Computed values

(101)-oriented alpha-cristobalite SiO2 with a silanol number of 4.9 OH/nm2 (all single silanols), reaction O-AlEt2* + H2O2 → O-AlEt(OOH)* + C2H6 (co-reactant's ligand exchange; following O-H* + AlEt3 → O-AlEt2* + C2H6; the grafted Al is bonded to one O and one OH of the surface), 1.63 nm² supercell by r²SCAN+rVV10 -> ε_HOMO of the starting slab relative to the vacuum level -5.91 eV, lowest unoccupied energy level of the starting slab with respect to vacuum -1.64 eV, change in the slab's outward dipole per supercell on going from the initial surface to the saddle point 0.25 e Å
gaseous CF3CO, name: trifluoroacetyl radical by binary-encounter-Bethe (BEB) theory on G0W0 levels//ωB97X-D3(BJ) (remark: this method missed its lab check) -> peak value of the total electron ionisation cross-section Q_ion 7.73 Å²
initial complex formed between WOF4 and SiF2 in the gas phase en route to the insertion product WO(SiF3)F3, S = 0 by ωB97M-V//ωB97X-D3(BJ) (remark: not checked against measurements) -> enthalpy relative to the separated reactants at 298 K -41.5 kJ mol⁻¹
normal Ga–O bond near the interface of SiO2 with the polar faces of GaN, 0.0 Å into the GaN from interface 1, the Ga face, (0001), of GaN against SiO2, total charge 0, reaction: Ga-O + H2O → Ga-OH + H-O by HISS (remark: one path at one site in one model; the end is hardly a minimum; not checked against measurements) -> barrier height for the reverse reaction 0.02 eV, ΔE_rxn 0.15 eV
RuO2/o-Hf0.5Zr0.5O2/RuO2 stack in short circuit ((001)-oriented Pca2_1 film, O-terminated (100) electrodes), 8 cation planes thick, ordered alloy, rutile RuO2 strained to fit the film, abrupt single-domain model, polarization counted from cubic fluorite, with 1 O added for each outermost cation at its top interface, polarized away from the top interface by r²SCAN+rVV10 (remark: not checked against measurements; sensitive to spin; sensitive to spin in the reference capacitor; the reference film became distorted at an interface) -> change in electron barrier height at the top interface relative to the stoichiometric interface 0.21 eV
β-Si3N4, Ge-Si pair (Ge_Si–Si_N), charge +2, spin 1/2, on the N site with 3 Si at a mean 1.74 Å, about Cs symmetry, nucleus: N with 3 Si at 1.74 to 1.75 Å, 2.74 Å from the atom with the most spin, mean of 2 alike by DFT-HSE06 -> ¹⁴N principal hyperfine coupling constant (smallest in magnitude) 9.75 MHz, intermediate-magnitude principal value of the ¹⁴N hyperfine tensor 9.95 MHz, A(¹⁴N) principal value (largest in magnitude) 21.6 MHz, core-polarization contribution to the ¹⁴N isotropic hyperfine coupling constant -3.64 MHz
vacancy–hydrogen complex with two H in one V_O in low-density amorphous InGaZnO4 (4.75 g/cm³) by HSE06 (relaxed in HSE06) (remark: a learned potential made the glass; not checked against measurements; the RPA puts such levels lower in energy) -> σ[ε(+2/0)], site-to-site 0.17 eV, σ of ε(+2/0) over sites, after any downhill hop at each charge 0.18 eV
θ-Al2O3 in C2/m, Mg on Al's site next to Si on Al's site, charge +1, spin 1/2, on the Al site with 4 O at a mean 1.77 Å and the Al site with 6 O at a mean 1.93 Å, about C1 symmetry, nucleus: O with 3 Al at 1.76 to 1.89 Å, 2.96 Å from the atom with the most spin by DFT-HSE06 (remark: HSE06, which gave the structure, may spread the hole too far) -> ¹⁷O isotropic hyperfine coupling constant -5.37 MHz, uniaxial hyperfine constant b of the oxygen-17 nucleus (A∥ = a + 2b) -6.11 MHz, C_Q(¹⁷O) 2.46 MHz, asymmetry parameter of the electric-field-gradient (EFG) tensor 0.26, Voronoi spin population of the atom 0.033 electrons, PAW-sphere s spin population of the atom 0.001 electrons
Ga-Zn-O in the amorphous phase (Ga:Zn at. ratio 2:1), O atom (bonded to 3 Ga; 3.58 Å from the defect) at interstitial H (charge +1; as a hydroxyl; nearest metals Ga at 2.4 Å, Zn at 2.5 Å, Zn at 2.6 Å, Ga at 2.8 Å and Ga at 3.1 Å) by DFT-r2SCAN (remark: not checked against measurements; a learned potential made the glass; without the cell's charged background, about 0.2 eV higher per unit of positive charge; with the core hole its sign may differ) -> O 1s XPS binding energy shift (initial-state approximation) referenced to the mean of all O sites in the defect-free film 0.37 eV, O 1s BE shift (initial state only, same atom, defective minus pristine) 0.26 eV
clean Ru(0001), band of the up-and-down vibration of H bonded to three Ru (2 modes per cell) at the reacting site after the step SiH2Cl* → SiH2* + Cl* (earlier: SiH2Cl2 dissociates at its bond to Cl), cell area 1.0 nm² by r²SCAN+rVV10 (remark: such values missed their lab check in r2SCAN+rVV10; two H had left the Si atom beforehand, which the equation doesn't show; the product may have lower forms) -> ν̃_harm of the band's lowest-wavenumber component 1163 cm⁻¹, highest harmonic frequency in the band 1177 cm⁻¹
Ga-Zn-O in the amorphous phase (Ga:Zn at. ratio 1:5), O atom (neighbours Zn at 1.96 Å (which has 4 O), Zn at 1.97 Å (3 O), Zn at 2.05 Å (4 O), Zn at 2.09 Å (4 O); 2.95 Å from the defect) at an O vacancy (charge 0; the missing O was bonded to 2 Ga and 1 Zn; nearest metals Ga at 1.6 Å, Ga at 1.8 Å, Zn at 2.5 Å, Zn at 3.0 Å and Zn at 3.4 Å) by HSE06 on r²SCAN geometries (remark: such values missed their lab check; a learned potential made the glass; the sign means little, as η is near 1) -> nuclear quadrupole coupling constant C_Q of ¹⁷O -2.64 MHz, EFG tensor asymmetry 0.91
clean InP (110), neutral Ga atom on In's site, 1.47 nm² surface cell by r²SCAN+rVV10 (remark: this method missed its lab check) -> E_seg (layer 6 → top layer), negative if favorable 0.03 eV, subsurface segregation energy from layer 6 to layer 2, negative if favored -0.02 eV, E_seg (layer 6 → layer 3), negative if favorable -0.01 eV, E_seg(6→4), negative = favourable -0.01 eV
2H-AlN, Ca-Li pair (Ca_Al–Li_Al), charge 0, spin 1/2, about C1 symmetry, nucleus: N with 4 Al at 1.86 to 1.90 Å, 2.84 Å from the atom with the most spin by DFT-HSE06 -> ¹⁴N principal hyperfine coupling constant (smallest in magnitude) 3.65 MHz, intermediate-magnitude principal value of the ¹⁴N hyperfine tensor 3.68 MHz, A(¹⁴N) principal value (largest in magnitude) 7.86 MHz, core-polarization contribution to the ¹⁴N isotropic hyperfine coupling constant -1.20 MHz
amorphous In-Ga-Zn oxide (In:Ga:Zn = 2:1:3), In atom (bonded to 5 O; 3.56 Å from the defect) at an O vacancy with two H 3.6 and 3.9 Å away (charge +2; as one H on metal and a hydroxyl; the missing O was bonded to 1 In and 3 Zn; the metals nearest to the vacant site are Zn at 1.7 Å, Zn at 2.2 Å, Zn at 2.2 Å, In at 2.5 Å and Zn at 3.0 Å) by HSE06 on r²SCAN geometries (remark: such values missed their lab check, which had only other elements; a learned potential made the glass) -> ¹¹⁵In NMR quadrupolar coupling parameter C_Q 191 MHz
beryllium and germanium co-doped zinc blende AlN, 16.7 at.% Be and 16.7 at.% Ge on the cation sublattice, zero pressure, one Al32Be8Ge8N48 SQS by HSE06 on r²SCAN+rVV10 geometries (remark: this method missed its lab check) -> computed electronic band gap (counting any defect levels) 4.08 eV
bixbyite In2O3, Ru on the In site (Ru_In), In(S6) site, +2 charge state, 3 unpaired electrons, without free-carrier scattering, defect density 1×10^20 cm^-3 by HSE06 (partly with r²SCAN force constants) + T-matrix and Boltzmann transport (remark: the same calculation in r2SCAN missed its lab check on dopants that give free carriers; the defect's scattering is probably a little low; leaves out scattering by the defect's spin or reorientation; the change in the bonds probably reaches beyond the atoms calculated) -> κ_L (300 K, defect IFC perturbation only) 11.8 W m-1 K-1